Computed values

Pb3MgS3Se (space group Cm) was studied in r2SCAN, where its directionally averaged hole effective mass (harmonic mean) equals 0.243 m₀.